Within HSE06, a (11-20) thin film of YScN2 (about 8 Å thick, with Al for the outermost Sc) is found to have a calculated bandgap of 2.32 eV.

Within HSE06@PBE, a carbon-on-silicon substitution (next to 3 Si and 1 Sn) in ordered Sn0.125Si0.875 in P-43m (1 in 28) is found to have a calculated maximum gap around the Fermi energy of 0.645 eV and a calculated HOMO-LUMO energy gap ΔE_HL of 0.645 eV.